Simulation summary

According to HSE06-D3(BJ)//r²SCAN+rVV10, the etch step (*N)(*O)2SiF + H2O(g) → (*O)2SiF(OH) + *NH (H2O breaking the Si-N back bond) on Si2N2O (amorphous, surface groups per nm²: 1.7 NH2, 3.4 OH, 3.4 NH) (Si with F at 1.59 Å, O at 1.62 and 1.62 Å and N at 1.70 Å in the initial state, 1.70 Å bond ruptured, 1.18 nm² per cell) (remark: not checked against measurements; its edge-sharing tetrahedra may be unusually reactive; one patch of a glass that a learned potential made; one site of one small amorphous model; the path runs on past a lower adduct; the surface is metastable, as it has a lower form) has a reaction energy from separated reactants to product of -0.22 eV. At the RPBE//rev-vdW-DF2 level, the reaction W(CO)6(g) + 18 H2(g) → W(s) + 6 CH4(g) + 6 H2O(g) (remark: this method missed its lab check, putting depositions too far uphill) shows an electronic contribution to the reaction energy of -11.90 eV, a ΔG at 200 °C with each gas at 1 bar of -5.32 eV, a ΔG at 300 °C with each gas at 1 bar of -4.56 eV and a ΔG at 400 °C with each gas at 1 bar of -3.75 eV. According to r2SCAN, carbon incorporated on the aluminum sublattice (C_Al) in ordered Ga0.125Al0.875N (Cm) (atomically ordered alloy, substitution at the 4b Wyckoff site, 4 neighbouring N atoms, average site–N distance 1.89 Å) has a C–N nearest-neighbour bond length for charge -2 of 1.50 Å, a Δr(C) from the lattice site, q = -2 of 1.06 Å, a C–N nearest-neighbour bond length for charge -3 of 1.30 Å and a Δr(C) from the lattice site, q = -3 of 1.79 Å. At the HSE06-D3(BJ)//r²SCAN+rVV10 level, the reaction SiHCl* → SiCl* + H* (decomposition of an adsorbed fragment; the group's H moves to a surface Si atom that is two bonds from its site) bridging the two atoms of one dimer (Si and Si) on otherwise bare Si0.5Ge0.5(001)-2×1 surface, biaxially strained by −2.0% to match the in-plane lattice of Si (2.36 nm² slab cell) (remark: not checked against measurements; one random arrangement of the alloy) shows an energy of reaction of 0.22 eV. According to optB88-vdW//rev-vdW-DF2, the surface reaction H2O* → OH* + H* over Ir(111) at a Me-amd coverage of 2.5 per nm² (1.61 nm² cell, Me-amd: N,N'-dimethylacetamidinate) (remark: the same calculation in rev-vdW-DF2 missed its lab check on clean surfaces' barriers; it binds differently on the clean surface; the clean surface's cell may differ in width) has a ΔΔE_TS (covered − clean, each vs. gas phase) of -0.05 eV. At the optB88-vdW//rev-vdW-DF2 level, CH3CH2OH* → CH3CH2O* + H* on Ru(0001) already carrying 5.9 × 10¹⁴ Cl adatoms/cm² (simulation cell of 1.02 nm² in the surface plane) (remark: the same calculation in rev-vdW-DF2 missed its lab check on clean surfaces' barriers) shows an ETS − EIS, with the adsorbed reactant as initial state of 1.02 eV, an Ea of the reverse step, with the products adsorbed apart as the reference of 0.94 eV and a ΔΔE_TS (covered − clean, each vs. gas phase) of 0.01 eV. At the RPBE//rev-vdW-DF2 level, SiH3SiH2 on Si/Mo(321) at an Si precoverage of 5.4 atoms/nm² (simulation cell of 1.11 nm² in the surface plane) (remark: the same calculation in rev-vdW-DF2 missed its lab check on clean surfaces; a bond is so stretched that an adsorbate may be little more than its pieces; an adsorbate has partly split; an adsorbed state may be short-lived; the clean surface was searched harder than the layer) shows an E_ads − E_ads(clean surface), positive if weaker of 0.61 eV. At the r2SCAN level, a Zn atom (bonded to 4 O; to 5 O without the defect; 3.90 Å from the defect) at interstitial H (charge -1; as H on metal; nearest metals Zn at 1.7 Å, Zn at 1.7 Å, Zn at 2.6 Å, In at 2.6 Å and In at 3.3 Å) in indium zinc oxide (amorphous, 1 In per 5 Zn) (remark: not checked against measurements; a learned potential made the glass; usually not the lowest form at this charge; without the cell's charged background, about 0.2 eV higher per unit of positive charge; with the core hole its sign may differ) shows a Zn 1s binding energy shift without final-state effects, relative to the Zn average in the defect-free film of -0.42 eV and a change in the atom's initial-state Zn 1s binding energy on introducing the defect of 0.08 eV. According to r²SCAN+rVV10, the band of the antisymmetric Ge-H stretch of GeH3 bonded to Ge (2 modes per cell) at the reacting site after the step Ge2H6(g) → Ge2H5* + H* (at the two atoms of one dimer (bare Si and bare Si)) on Si(001)-2×1 with adsorbed H on all spectator sites (lateral cell size 2.4 nm²) (remark: the product may have lower forms) has a position of the band's lowest-lying mode in the harmonic approximation of 2144 cm⁻¹, a ν̃_harm of the band's highest-wavenumber component of 2153 cm⁻¹, a harmonic frequency ω seen with the IR field perpendicular to the surface plane of 2146 cm⁻¹ and a harmonic wavenumber for an electric field parallel to the surface of 2151 cm⁻¹. At the HSE06 level, a complex of barium incorporated on the hafnium sublattice and tungsten incorporated on the hafnium sublattice (Ba_Hf–W_Hf) in monoclinic HfO2 (P21/c) (charge -2, spin 1, about C1 symmetry, nucleus: Hf with 7 O at 2.05 to 2.25 Å, 3.46 Å from the atom with the most spin) shows a Voronoi spin population of the atom of 0.003 electrons and a d contribution to the site's PAW-sphere spin magnetisation of 0.003 electrons. According to r2SCAN, a Ga atom (bonded to 4 O; 3.86 Å from the defect) at an O vacancy with two H 3.4 and 5.8 Å away (charge +2; as one H on metal and a hydroxyl; the missing O was bonded to 2 Ga and 1 Zn; the metals nearest to the vacant site are Ga at 1.7 Å, Ga at 2.0 Å, Zn at 2.2 Å, Ga at 3.3 Å and Zn at 3.4 Å) in amorphous Ga-Zn oxide (Ga:Zn = 2:1) (remark: such values missed their lab check; a learned potential made the glass; includes a lasting rearrangement of the glass) has a nuclear quadrupole coupling constant C_Q of ⁷¹Ga of 22.1 MHz and a quadrupolar asymmetry of 0.55. According to r²SCAN + transition-state theory, H interstitial in amorphous In-Ti-O (In:Ti = 5:1) (structure 5, 155 atoms per cell) (remark: a learned potential made the glass; the activation energy is too high, to judge by measurements on In-Ga-Zn oxides) has a lg(D / cm² s⁻¹) at 100 °C for q = +1 of -18.5, a lg(D / cm² s⁻¹) at 200 °C for q = +1 of -14.8, a lg(D / cm² s⁻¹) at 300 °C for q = +1 of -12.3 and a lg(D / cm² s⁻¹) at 400 °C for q = +1 of -10.6.